{"compound": "La2H2TeSe", "space_group": "#164", "method": "r²SCAN", "average QTAIM atomic volume of La [Å³]": 21.1, "average QTAIM atomic volume of H [Å³]": 8.9, "average QTAIM atomic volume of Te [Å³]": 37.4, "average QTAIM atomic volume of Se [Å³]": 30.9}
{"compound": "NbFeCo", "space_group": "Imma", "method": "r²SCAN", "average QTAIM atomic volume of Nb [Å³]": 14.9, "average QTAIM atomic volume of Fe [Å³]": 12.4, "average QTAIM atomic volume of Co [Å³]": 13.0}
{"compound": "intermetallic Mg2Ir2Zn3", "space_group": "#12", "method": "r²SCAN", "average QTAIM atomic volume of Mg [Å³]": 6.0, "average QTAIM atomic volume of Ir [Å³]": 27.4, "average QTAIM atomic volume of Zn [Å³]": 15.1}
{"compound": "strontium ruthenium iridium oxide Sr6RuIr2O12", "space_group": "#12", "method": "r²SCAN", "average QTAIM atomic volume of Sr [Å³]": 16.4, "average QTAIM atomic volume of Ru [Å³]": 10.0, "average QTAIM atomic volume of Ir [Å³]": 11.5, "average QTAIM atomic volume of O [Å³]": 13.2}
{"compound": "lithium neptunium tin chloride LiNpSn2Cl8", "space_group": "#2", "method": "r2SCAN+U", "average QTAIM atomic volume of Li [Å³]": 4.4, "average QTAIM atomic volume of Np [Å³]": 21.6, "average QTAIM atomic volume of Sn [Å³]": 24.0, "average QTAIM atomic volume of Cl [Å³]": 33.9}
{"compound": "D024 ZrPt3", "method": "r²SCAN", "average QTAIM atomic volume of Zr [Å³]": 11.5, "average QTAIM atomic volume of Pt [Å³]": 17.9}
{"compound": "C7H11Cl3O", "space_group": "#2", "method": "r2SCAN+rVV10", "average QTAIM atomic volume of C [Å³]": 8.1, "average QTAIM atomic volume of H [Å³]": 6.4, "average QTAIM atomic volume of O [Å³]": 17.6, "average QTAIM atomic volume of Cl [Å³]": 28.9}
{"compound": "lanthanum yttrium indium carbide LaY2InC", "space_group": "#123", "method": "r²SCAN", "average QTAIM atomic volume of La [Å³]": 24.0, "average QTAIM atomic volume of Y [Å³]": 18.4, "average QTAIM atomic volume of In [Å³]": 47.9, "average QTAIM atomic volume of C [Å³]": 19.8}